According to DFT-HSE06, Ga5NPAs3 (No. 1) (P1 chemical order, 45% hetero-pairs) has a volume of 19.6 Å³ per atom. According to SCAN, LaHfPO6 (No. 149) has an electron effective mass of 0.64 electron masses. According to MEAM (force field), CoMn (No. 156) ((10-10) biaxial strain, ε = -1.2%) has a volume of 11.5 Å³ per atom. At the r²SCAN+D3(BJ)-ATM level, C8H10P2 (No. 14) (under 4 GPa pressure) (remark: doubtful) shows an electron effective mass of 1.64 electron masses.